First-principles data

[optB88-vdW//rev-vdW-DF2] reaction Rh(CH2CHCH2)(CO)2(g) + 17/4 O2(g) → Rh(s) + 3 CO2(g) + 2 CO(g) + 5/2 H2O(g) (remark: this method missed its lab check, putting depositions too far uphill): electronic reaction energy = -16.84 eV, reaction free energy with each gas at 1 bar (200 °C) = -18.09 eV, reaction free energy with each gas at 1 bar (300 °C) = -18.36 eV, reaction free energy with each gas at 1 bar (400 °C) = -18.63 eV
[optB88-vdW//rev-vdW-DF2] reaction 2 Ni(CH2CHCH2)Cp(g) + SiHCl3(g) + 3 H2(g) → Ni2Si(s) + 2 CpH(g) + 2 CH3CHCH2(g) + 3 HCl(g) (remark: this method missed its lab check, putting depositions too far uphill): electronic reaction energy = -1.14 eV, reaction free energy with each gas at 1 bar (200 °C) = -1.90 eV, reaction free energy with each gas at 1 bar (300 °C) = -2.12 eV, reaction free energy with each gas at 1 bar (400 °C) = -2.33 eV